compound, symmetry, system, functional, remark, result
beta-Ga₂O₃, "C2/m, monoclinic", "W-on-Ga substitution (WGa), on Ga bonded to 6 O at 2.00 Å on average, magnetization 1 μB per cell at charge +2 and 2 μB per cell at charge +1", r²SCAN, the host also self-traps holes; such values missed their lab check, full width at half maximum of the emission band at 0 K for hole capture at charge +1 0.53 eV
sapphire (Al₂O₃), -, "Ir interstitial defect (Irᵢ), total magnetic moment 0 μB for q = +3 and 1 μB for q = +2, metastable configuration at q = +3", HISS, the same atoms are lower as another defect; such values missed their lab check, full width at half maximum of the emission band at 0 K for hole capture at charge +2 0.87 eV
α-quartz O₂Si, -, "H–Mg complex (Hᵢ–Mg(Si)), spin-polarized, total moment 1 μB at charge state 0 and 0 μB at charge state -1", r²SCAN, such values missed their lab check, emission FWHM at 0 K for electron capture in charge state 0 0.56 eV
zinc-blende GeSi, -, "Si-site vacancy (VSi), chemically ordered alloy, total spin moment of 2 μ_B in the 0 charge state and 3 μ_B in the -1 charge state, with the 0 state in a metastable geometry", HSE06, the spin is unsure; such values missed their lab check, emission FWHM at 0 K for electron capture in charge state 0 0.10 eV; full width at half maximum of the emission band at 0 K for hole capture at charge -1 0.05 eV